Simulation summary

tetragonal Zr4FeAg (P4/mcc) by r²SCAN → volume 20.2 Å³/atom